Simulation summary

Cu2Ca3O4Cl2 in I4/mmm, no. 139; r2SCAN shifted to the HSE06 gap; photon energy at which the direct absorption coefficient reaches 1 μm⁻¹: 3.63 eV; calculated blueshift of the absorption onset from the bandgap: 0.91 eV; photon energy at which the direct absorption coefficient reaches 10 μm⁻¹: 3.63 eV; absorption coefficient at 589 nm from direct transitions: 0.00 per μm; photovoltaic efficiency limit of a 0.5 μm film from direct optical transitions: 0.6 %
Rb2B10O14(OH)4·H2O in P-1, no. 2; r2SCAN shifted to the HSE06 gap; photon energy at which the direct absorption coefficient reaches 1 μm⁻¹: 8.21 eV; calculated blueshift of the absorption onset from the bandgap: 0.48 eV; photon energy at which the direct absorption coefficient reaches 10 μm⁻¹: 8.75 eV; absorption coefficient at 589 nm from direct transitions: 0.00 per μm; photovoltaic efficiency limit of a 0.5 μm film from direct optical transitions: 0.0 %
SnYNaCl6 in P-31c, no. 163; r2SCAN+rVV10 shifted to the HSE06 gap; photon energy at which the direct absorption coefficient reaches 1 μm⁻¹: 4.41 eV; calculated blueshift of the absorption onset from the bandgap: 0.29 eV; photon energy at which the direct absorption coefficient reaches 10 μm⁻¹: 4.57 eV; absorption coefficient at 589 nm from direct transitions: 0.00 per μm; photovoltaic efficiency limit of a 0.5 μm film from direct optical transitions: 0.0 %
PaFeAsO5 in C2/c, no. 15; r2SCAN+U shifted to the HSE06 gap; photon energy at which the direct absorption coefficient reaches 1 μm⁻¹: 3.22 eV; calculated blueshift of the absorption onset from the bandgap: 0.09 eV; photon energy at which the direct absorption coefficient reaches 10 μm⁻¹: 3.90 eV; absorption coefficient at 589 nm from direct transitions: 0.00 per μm; photovoltaic efficiency limit of a 0.5 μm film from direct optical transitions: 2.3 %
PbSrLi2Cl6 in R3, no. 146; r2SCAN shifted to the HSE06 gap + SOC; photon energy at which the direct absorption coefficient reaches 1 μm⁻¹: 4.36 eV; calculated blueshift of the absorption onset from the bandgap: 0.00 eV; photon energy at which the direct absorption coefficient reaches 10 μm⁻¹: 4.53 eV; absorption coefficient at 589 nm from direct transitions: 0.00 per μm; photovoltaic efficiency limit of a 0.5 μm film from direct optical transitions: 0.0 %
Pt3Fr2S4 in Fmmm, no. 69; r2SCAN+rVV10 shifted to the HSE06 gap; photon energy at which the direct absorption coefficient reaches 1 μm⁻¹: 2.78 eV; calculated blueshift of the absorption onset from the bandgap: 0.16 eV; photon energy at which the direct absorption coefficient reaches 10 μm⁻¹: 3.08 eV; absorption coefficient at 589 nm from direct transitions: 0.00 per μm; photovoltaic efficiency limit of a 0.5 μm film from direct optical transitions: 6.8 %
PtNa2Br4 in I4/mmm, no. 139; r2SCAN+rVV10 shifted to the HSE06 gap; photon energy at which the direct absorption coefficient reaches 1 μm⁻¹: 3.39 eV; calculated blueshift of the absorption onset from the bandgap: 0.69 eV; photon energy at which the direct absorption coefficient reaches 10 μm⁻¹: 4.66 eV; absorption coefficient at 589 nm from direct transitions: 0.00 per μm; photovoltaic efficiency limit of a 0.5 μm film from direct optical transitions: 2.0 %
CrKF3 in C2/m, no. 12; r2SCAN+U shifted to the HSE06 gap; photon energy at which the direct absorption coefficient reaches 1 μm⁻¹: 3.73 eV; calculated blueshift of the absorption onset from the bandgap: 0.02 eV; photon energy at which the direct absorption coefficient reaches 10 μm⁻¹: 3.83 eV; absorption coefficient at 589 nm from direct transitions: 0.00 per μm; photovoltaic efficiency limit of a 0.5 μm film from direct optical transitions: 0.5 %
BiCu2O6P in Pnma, no. 62; r2SCAN shifted to the HSE06 gap; photon energy at which the direct absorption coefficient reaches 1 μm⁻¹: 3.71 eV; calculated blueshift of the absorption onset from the bandgap: 0.07 eV; photon energy at which the direct absorption coefficient reaches 10 μm⁻¹: 4.06 eV; absorption coefficient at 589 nm from direct transitions: 0.00 per μm; photovoltaic efficiency limit of a 0.5 μm film from direct optical transitions: 0.5 %
Y5CsS8 in C2/m, no. 12; r2SCAN+rVV10 shifted to the HSE06 gap; photon energy at which the direct absorption coefficient reaches 1 μm⁻¹: 3.36 eV; calculated blueshift of the absorption onset from the bandgap: 0.26 eV; photon energy at which the direct absorption coefficient reaches 10 μm⁻¹: 3.86 eV; absorption coefficient at 589 nm from direct transitions: 0.00 per μm; photovoltaic efficiency limit of a 0.5 μm film from direct optical transitions: 1.6 %
PrBa2SbO6 in R-3, no. 148; r2SCAN shifted to the HSE06 gap (remark: 4f levels left out); photon energy at which the direct absorption coefficient reaches 1 μm⁻¹: 6.28 eV; calculated blueshift of the absorption onset from the bandgap: 0.57 eV; photon energy at which the direct absorption coefficient reaches 10 μm⁻¹: 6.55 eV; absorption coefficient at 589 nm from direct transitions: 0.00 per μm; photovoltaic efficiency limit of a 0.5 μm film from direct optical transitions: 0.0 %
RbZrCl5 in C2/c; r2SCAN+rVV10 shifted to the HSE06 gap; photon energy at which the direct absorption coefficient reaches 1 μm⁻¹: 4.27 eV; calculated blueshift of the absorption onset from the bandgap: 0.10 eV; photon energy at which the direct absorption coefficient reaches 10 μm⁻¹: 4.47 eV; absorption coefficient at 589 nm from direct transitions: 0.00 per μm; photovoltaic efficiency limit of a 0.5 μm film from direct optical transitions: 0.0 %
BaNaBS3 in C2/m, no. 12; r2SCAN shifted to the HSE06 gap; photon energy at which the direct absorption coefficient reaches 1 μm⁻¹: 3.87 eV; calculated blueshift of the absorption onset from the bandgap: 0.62 eV; photon energy at which the direct absorption coefficient reaches 10 μm⁻¹: 4.30 eV; absorption coefficient at 589 nm from direct transitions: 0.00 per μm; photovoltaic efficiency limit of a 0.5 μm film from direct optical transitions: 0.4 %
CaBrCl in P3m1; r2SCAN+rVV10 shifted to the HSE06 gap; photon energy at which the direct absorption coefficient reaches 1 μm⁻¹: 6.47 eV; calculated blueshift of the absorption onset from the bandgap: 0.25 eV; photon energy at which the direct absorption coefficient reaches 10 μm⁻¹: 6.63 eV; absorption coefficient at 589 nm from direct transitions: 0.00 per μm; photovoltaic efficiency limit of a 0.5 μm film from direct optical transitions: 0.0 %
NpNaKBr6 in P-31c, no. 163; r2SCAN+rVV10 shifted to the HSE06 gap; photon energy at which the direct absorption coefficient reaches 1 μm⁻¹: 3.18 eV; calculated blueshift of the absorption onset from the bandgap: 0.11 eV; photon energy at which the direct absorption coefficient reaches 10 μm⁻¹: 3.82 eV; absorption coefficient at 589 nm from direct transitions: 0.00 per μm; photovoltaic efficiency limit of a 0.5 μm film from direct optical transitions: 1.4 %
FeRbBr4 in P21/m, no. 11; r2SCAN+U+rVV10 shifted to the HSE06 gap; photon energy at which the direct absorption coefficient reaches 1 μm⁻¹: 3.19 eV; calculated blueshift of the absorption onset from the bandgap: 0.10 eV; photon energy at which the direct absorption coefficient reaches 10 μm⁻¹: 3.26 eV; absorption coefficient at 589 nm from direct transitions: 0.00 per μm; photovoltaic efficiency limit of a 0.5 μm film from direct optical transitions: 2.8 %
GaAgBa4S6 in P21/c, no. 14; r2SCAN+rVV10 shifted to the HSE06 gap; photon energy at which the direct absorption coefficient reaches 1 μm⁻¹: 3.09 eV; calculated blueshift of the absorption onset from the bandgap: 0.21 eV; photon energy at which the direct absorption coefficient reaches 10 μm⁻¹: 3.80 eV; absorption coefficient at 589 nm from direct transitions: 0.00 per μm; photovoltaic efficiency limit of a 0.5 μm film from direct optical transitions: 3.3 %
C15H17N3O2 in P21, no. 4; r2SCAN+rVV10 shifted to the HSE06 gap; photon energy at which the direct absorption coefficient reaches 1 μm⁻¹: 4.34 eV; calculated blueshift of the absorption onset from the bandgap: 0.04 eV; photon energy at which the direct absorption coefficient reaches 10 μm⁻¹: 4.45 eV; absorption coefficient at 589 nm from direct transitions: 0.00 per μm; photovoltaic efficiency limit of a 0.5 μm film from direct optical transitions: 0.0 %
Tl2MnCl3F in Immm; r2SCAN+U+rVV10 shifted to the HSE06 gap; photon energy at which the direct absorption coefficient reaches 1 μm⁻¹: 3.73 eV; calculated blueshift of the absorption onset from the bandgap: 0.30 eV; photon energy at which the direct absorption coefficient reaches 10 μm⁻¹: 4.73 eV; absorption coefficient at 589 nm from direct transitions: 0.00 per μm; photovoltaic efficiency limit of a 0.5 μm film from direct optical transitions: 0.8 %
CrSi4O10 in P-1, no. 2; r2SCAN+U shifted to the HSE06 gap; photon energy at which the direct absorption coefficient reaches 1 μm⁻¹: 3.75 eV; calculated blueshift of the absorption onset from the bandgap: 0.03 eV; photon energy at which the direct absorption coefficient reaches 10 μm⁻¹: 5.18 eV; absorption coefficient at 589 nm from direct transitions: 0.00 per μm; photovoltaic efficiency limit of a 0.5 μm film from direct optical transitions: 0.3 %
CaBi6O4(PO4)4 in P-1; r2SCAN shifted to the HSE06 gap + SOC; photon energy at which the direct absorption coefficient reaches 1 μm⁻¹: 4.46 eV; calculated blueshift of the absorption onset from the bandgap: 0.07 eV; photon energy at which the direct absorption coefficient reaches 10 μm⁻¹: 4.65 eV; absorption coefficient at 589 nm from direct transitions: 0.00 per μm; photovoltaic efficiency limit of a 0.5 μm film from direct optical transitions: 0.0 %
Mn2GeI6 in P-31m, no. 162; r2SCAN+U+rVV10 shifted to the HSE06 gap; photon energy at which the direct absorption coefficient reaches 1 μm⁻¹: 3.55 eV; calculated blueshift of the absorption onset from the bandgap: 0.21 eV; photon energy at which the direct absorption coefficient reaches 10 μm⁻¹: 3.58 eV; absorption coefficient at 589 nm from direct transitions: 0.00 per μm; photovoltaic efficiency limit of a 0.5 μm film from direct optical transitions: 1.0 %
TeSeO4 in Cc; r2SCAN shifted to the HSE06 gap; photon energy at which the direct absorption coefficient reaches 1 μm⁻¹: 4.31 eV; calculated blueshift of the absorption onset from the bandgap: 0.12 eV; photon energy at which the direct absorption coefficient reaches 10 μm⁻¹: 4.32 eV; absorption coefficient at 589 nm from direct transitions: 0.00 per μm; photovoltaic efficiency limit of a 0.5 μm film from direct optical transitions: 0.0 %
Mo5Li4O17 in P-1, no. 2; r2SCAN shifted to the HSE06 gap; photon energy at which the direct absorption coefficient reaches 1 μm⁻¹: 4.57 eV; calculated blueshift of the absorption onset from the bandgap: 0.05 eV; photon energy at which the direct absorption coefficient reaches 10 μm⁻¹: 4.90 eV; absorption coefficient at 589 nm from direct transitions: 0.00 per μm; photovoltaic efficiency limit of a 0.5 μm film from direct optical transitions: 0.0 %
PbAl2S4 in Cccm; r2SCAN shifted to the HSE06 gap + SOC; photon energy at which the direct absorption coefficient reaches 1 μm⁻¹: 3.07 eV; calculated blueshift of the absorption onset from the bandgap: 0.17 eV; photon energy at which the direct absorption coefficient reaches 10 μm⁻¹: 3.31 eV; absorption coefficient at 589 nm from direct transitions: 0.00 per μm; photovoltaic efficiency limit of a 0.5 μm film from direct optical transitions: 4.1 %
SnLaSbO6 in P312, no. 149; r2SCAN shifted to the HSE06 gap; photon energy at which the direct absorption coefficient reaches 1 μm⁻¹: 5.44 eV; calculated blueshift of the absorption onset from the bandgap: 0.40 eV; photon energy at which the direct absorption coefficient reaches 10 μm⁻¹: 5.97 eV; absorption coefficient at 589 nm from direct transitions: 0.00 per μm; photovoltaic efficiency limit of a 0.5 μm film from direct optical transitions: 0.0 %
MoPa2MnO8 in I-4m2, no. 119; r2SCAN+U shifted to the HSE06 gap; photon energy at which the direct absorption coefficient reaches 1 μm⁻¹: 3.63 eV; calculated blueshift of the absorption onset from the bandgap: 0.50 eV; photon energy at which the direct absorption coefficient reaches 10 μm⁻¹: 3.96 eV; absorption coefficient at 589 nm from direct transitions: 0.00 per μm; photovoltaic efficiency limit of a 0.5 μm film from direct optical transitions: 0.9 %
perovskite CrHoO3; r2SCAN+U shifted to the HSE06 gap (remark: 4f levels left out); photon energy at which the direct absorption coefficient reaches 1 μm⁻¹: 4.67 eV; calculated blueshift of the absorption onset from the bandgap: 0.24 eV; photon energy at which the direct absorption coefficient reaches 10 μm⁻¹: 5.28 eV; absorption coefficient at 589 nm from direct transitions: 0.00 per μm; photovoltaic efficiency limit of a 0.5 μm film from direct optical transitions: 0.0 %
NaRbSeO4 in P63, no. 173; r2SCAN shifted to the HSE06 gap; photon energy at which the direct absorption coefficient reaches 1 μm⁻¹: 6.74 eV; calculated blueshift of the absorption onset from the bandgap: 0.98 eV; photon energy at which the direct absorption coefficient reaches 10 μm⁻¹: 7.02 eV; absorption coefficient at 589 nm from direct transitions: 0.00 per μm; photovoltaic efficiency limit of a 0.5 μm film from direct optical transitions: 0.0 %
MnNa4N3 in C2/c, no. 15; r2SCAN shifted to the HSE06 gap; photon energy at which the direct absorption coefficient reaches 1 μm⁻¹: 3.01 eV; calculated blueshift of the absorption onset from the bandgap: 0.02 eV; photon energy at which the direct absorption coefficient reaches 10 μm⁻¹: 4.51 eV; absorption coefficient at 589 nm from direct transitions: 0.00 per μm; photovoltaic efficiency limit of a 0.5 μm film from direct optical transitions: 4.0 %
MnCoMg30O32 in P4/mmm, no. 123; r2SCAN+U shifted to the HSE06 gap; photon energy at which the direct absorption coefficient reaches 1 μm⁻¹: 5.05 eV; calculated blueshift of the absorption onset from the bandgap: 1.22 eV; photon energy at which the direct absorption coefficient reaches 10 μm⁻¹: 5.09 eV; absorption coefficient at 589 nm from direct transitions: 0.00 per μm; photovoltaic efficiency limit of a 0.5 μm film from direct optical transitions: 0.0 %
LiTlCa2Cl6 in R3; r2SCAN+rVV10 shifted to the HSE06 gap; photon energy at which the direct absorption coefficient reaches 1 μm⁻¹: 5.22 eV; calculated blueshift of the absorption onset from the bandgap: 0.03 eV; photon energy at which the direct absorption coefficient reaches 10 μm⁻¹: 5.71 eV; absorption coefficient at 589 nm from direct transitions: 0.00 per μm; photovoltaic efficiency limit of a 0.5 μm film from direct optical transitions: 0.0 %